Calculated properties

- BN (space group F-43m), vacancy of N, in its lowest form at each charge: hybrid DFT (HSE06) (remark: a charge isn't stable at this strain; not checked against measurements) transition level above the valence band top at +2% biaxial strain in the (001) plane in the most favourable orientation (0/-1) 4.329 eV
- Cl-covered Pd(110) at a coverage of 4.7 Cl atoms/nm², starting from the clean surface, reaction HCl(g) → Cl(surface) + 1/2 H2(g), simulation cell with a 0.86 nm² cross-section parallel to the surface: rev-vdW-DF2//r2SCAN+rVV10 (remark: r2SCAN+rVV10 missed its lab check; its electronic state is in doubt; r2SCAN+rVV10's magnetism here may be an artefact) mean reaction energy (from zero up to this coverage) -1.05 eV
- subsurface F migration toward the Si-terminated (111) surface of TiSi2 (C54), axes a < b < c, the most weakly bound atom of an adsorbed layer of 10.3 F atoms/nm² (7 per cell), with the others left on the surface, from its most stable site up to 2.15 Å deep to that on the surface: rev-vdW-DF2 (remark: not checked against measurements; the clean surface is partly reconstructed; the layer reconstructs the surface, and other reconstructions may be lower; a whole plane shifted sideways, so it may depend on the slab's size; the saddle leads to a state with a displaced host atom) overall barrier (without zero-point energy) 0.39 eV, zero-point correction to the barrier -0.02 eV, rate prefactor (300 °C) 7e+12 s⁻¹
- pristine RuAl (110) facet, Si atom (in C6H15O3Si; bonded to 3 O, and to Ru of the surface) of reacted Si(OEt)4 (split into C6H15O3Si (on Al and Ru) and C2H5O (on Al and Ru)), adsorbate coverage of 1.00 per nm²: RPBE ΔSCF on r2SCAN+rVV10 geometries (remark: not checked against measurements; other products may be lower) core-level Si 2p3/2 binding-energy shift (relative to Si bonded to 4 O in gaseous Si(OEt)4, after adding the adsorbate-free surface's work function) -1.44 eV
- amorphous mixed oxide of indium, gallium and zinc in the atomic proportions 1:1:4, Zn atom (neighbours O at 1.93, 1.95 and 1.99 Å; nearest metal Zn at 2.89 Å; 1.93 Å from the defect) at an O vacancy (charge +1; the missing O was bonded to 4 Zn; nearest metals Zn at 1.8 Å, Zn at 1.9 Å, Zn at 2.0 Å, Zn at 2.3 Å and Ga at 3.5 Å): LAK on r2SCAN geometries (remark: a learned potential made the glass; this form is never the stable one in HSE06) net s spin on the atom (in its PAW sphere) 0.020 electrons, net p spin on the atom (in its PAW sphere) 0.035 electrons, net d spin on the atom (in its PAW sphere) 0.010 electrons
- TiSi (space group Pnma), Ni on Ti's site: RPBE (remark: not checked against measurements) formation energy relative to that of Ni's most stable site (extreme Ti-rich limit, where a native defect costs no energy) 4.04 eV, formation energy relative to that of Ni's most stable site (extreme Si-rich limit, where a native defect costs no energy) 0.00 eV, formation energy relative to that of Ni's most stable site (chemical potentials midway between their two extremes) 0.84 eV
- coherent Pb/TaC(100) film-substrate system, with Pb strained to the bare substrate: DFT (PBEsol) (remark: the same calculation in r2SCAN+rVV10 missed its lab check on wetting) energy per atom to add monolayer 1 from the unstrained bulk metal (negative if it wets) 0.02 eV, change in surface energy from the first monolayer, against the bulk metal 0.03 J/m²
- clean ruthenium (0001) surface, reaction Ru(tmm)(CO)3 → C7H5O3Ru* + H* (by C-H scission; Ru(tmm)(CO)3 = tricarbonyl(trimethylenemethane)ruthenium) at a full inhibitor layer of bis(dimethylamino)dimethylsilane (bound by SiMe2(NMe2)2 → SiC6H17N2* + ½ H2; 1.9 per nm²), 1.57 nm² supercell, gas pressure 10 Pa: transition-state theory on rev-vdW-DF2//r2SCAN+rVV10 (remark: not checked against measurements; an unconfirmed saddle; assumes that the H is carried off; the inhibitors move aside, over an unknown barrier; with estimated vibrations) log10 of the net rate per site in s⁻¹, ignoring competing reactions (150 °C) -8.5, log10 of the net rate per site in s⁻¹, ignoring competing reactions (250 °C) -7.1, log10 of the net rate per site in s⁻¹, ignoring competing reactions (350 °C) -6.2
- gas-phase reaction Al(CH3CH(CH2)CH3)2(Me-amd) → Al(CH3NC(CH2)NCH3)(CH3CH(CH2)CH3) + CH3CH(CH3)CH3, Me-amd: N,N'-dimethylacetamidinate: r2SCAN-D4//PBE0-D3(BJ) (remark: not checked against measurements) reaction enthalpy at 298 K 132.2 kJ/mol
- O interstitial in an amorphous In-Ga mixed oxide (In:Ga = 1:2 by moles of metal), charge 0, as a peroxide ion, with O bonded to Ga at 1.95 Å, In at 2.36 Å, and O bonded to Ga at 1.91 Å, In at 2.17 Å: DFT (r2SCAN) (remark: a learned potential made the glass) O-O bond length 1.519 Å, highest harmonic wavenumber of the defect's atoms, with the host held 852 cm-1, mean Bader charge of that O -0.71 e
- SiC (space group #186), polytype 4H, shear plane (11-20), shear direction [0001], other σ_ij = 0: DFT (PBEsol) true shear stress (at 21% shear strain) 29.6 GPa, true shear stress (at 24.5% shear strain) 33.0 GPa, true shear stress (at 28% shear strain) 35.7 GPa, true shear stress (at 31.5% shear strain) 37.6 GPa
- beta-WB (space group #63), unit cell chosen so that c < a < b: RPBE + Boltzmann transport with electron-phonon scattering (remark: the same calculation in r2SCAN missed its lab check on Hall coefficients for a constant mean free path) ordinary weak-field Hall coefficient at 295 K (negative if electron-like) (field along a) -0.827 ×10⁻¹⁰ m³/C, ordinary weak-field Hall coefficient at 295 K (negative if electron-like) (field along b) -0.853 ×10⁻¹⁰ m³/C, ordinary weak-field Hall coefficient at 295 K (negative if electron-like) (field along c) -1.93 ×10⁻¹⁰ m³/C, ordinary weak-field Hall coefficient at 295 K (negative if electron-like) (averaged over directions) -1.20 ×10⁻¹⁰ m³/C, phonon-limited Hall mobility at 295 K (from the means over directions) 8.2 cm²/(V s)